First-principles data

Within r²SCAN, the (211) surface of Gd3GaO (Pm-3m) is found to have a surface energy of 1.14 J/m2. The (211) surface of MgOSc3 (Pm-3m, cubic) was studied in r²SCAN, where its surface energy equals 1.44 J/m2. The (01-12) surface of Pt3S2 (R32, rhombohedral) was studied in r²SCAN (remark: perhaps lowered by a distortion), where its surface energy equals 0.28 J/m2. Within r²SCAN, the (11-2) surface of La2NiO6Rh (P21/c, monoclinic) (remark: may be polar) is found to have a surface energy of 1.50 J/m2. The (111) surface of GeIn4Se4 (Pa-3, cubic) was studied in r²SCAN, where its surface energy equals 0.49 J/m2. Within r²SCAN, the (10-12) surface of Ba3MgIr2O9 (P63/mmc) is found to have a surface energy of 1.07 J/m2. Within r²SCAN, the (11-20) surface of MgZnSeS (P3m1) is found to have a surface energy of 0.51 J/m2. Within r²SCAN, the (331) surface of Sc2Ir6B (Fm-3m) is found to have a surface energy of 2.80 J/m2. The (100) surface of KP2S6Sb (P21, monoclinic) was studied in r²SCAN, where its surface energy equals 0.15 J/m2. Within r²SCAN, the (310) surface of Dy5P4S (I4/m, tetragonal) is found to have a surface energy of 0.83 J/m2. Within r²SCAN+rVV10, the (110) surface of SSeTl (C2, monoclinic) is found to have a surface energy of 0.29 J/m2. Within r²SCAN+rVV10, the (20-1) surface of C8F4N2 (C2, monoclinic) is found to have a surface energy of 0.09 J/m2. Within r²SCAN, the (0001) surface of Li2Ni3Zn4 (P-3m1, trigonal) (spin-paired calculation) is found to have a surface energy of 0.69 J/m2. Within r²SCAN, the (012) surface of NbRhSi (Pnma) is found to have a surface energy of 2.64 J/m2. The (211) surface of HfNTi3 (Pmn21, orthorhombic) was studied in r²SCAN, where its surface energy equals 2.22 J/m2. Within r²SCAN, the (112) surface of EuLaNbO6Sr (P-1, triclinic) (remark: perhaps lowered by a distortion) is found to have a surface energy of 0.85 J/m2. Within r²SCAN+U+rVV10, the (21-30) surface of chromium triiodide (P63/mcm, hexagonal) is found to have a surface energy of 0.14 J/m2. The (110) surface of Pb2Te3 (C2/c, monoclinic) was studied in r²SCAN+rVV10 (remark: perhaps lowered by a distortion), where its surface energy equals 0.38 J/m2. Within r²SCAN, the (211) surface of α-diniobium carbide (Pnma, orthorhombic) is found to have a surface energy of 2.93 J/m2. Within r²SCAN, the (100) surface of Sr3TiNb4O15 (Pc) is found to have a surface energy of 1.05 J/m2. Within r²SCAN, the (311) surface of double perovskite barium yttrium tantalate (Fm-3m, cubic) is found to have a surface energy of 1.38 J/m2. Within GGA-PBEsol, the (01-12) surface of Ti3N2 (R-3c) is found to have a surface energy of 2.41 J/m2. Within r²SCAN, the (111) surface of Mn3Ta (Fm-3m, cubic) is found to have a surface energy of 2.21 J/m2. The (100) surface of NaCl-type praseodymium nitride was studied in r²SCAN, where its surface energy equals 0.82 J/m2. The (100) surface of Fe3Mn (Pm-3n, cubic) was studied in r²SCAN, where its surface energy equals 2.46 J/m2. The (100) surface of HgMgSe2 (I-42d, tetragonal) was studied in r²SCAN, where its surface energy equals 0.38 J/m2. Within r²SCAN, the (001) surface of Co7Ge (Pmm2, orthorhombic) is found to have a surface energy of 1.86 J/m2. Within r²SCAN, the (20-1) surface of AlCo4Fe (C2/m, monoclinic) is found to have a surface energy of 2.38 J/m2. Within r²SCAN+rVV10, the (0001) surface of NaMg4P3 (R-3m) (remark: may be polar) is found to have a surface energy of 0.75 J/m2. Within r²SCAN, the (111) surface of Ti3Zn2Al2 (Cmmm) is found to have a surface energy of 1.70 J/m2. Within r²SCAN, the (101) surface of GeRhSc (Pnma, orthorhombic) is found to have a surface energy of 1.48 J/m2. The (11-23) surface of N6Ta5 (P63/mcm, hexagonal) was studied in r²SCAN, where its surface energy equals 2.22 J/m2.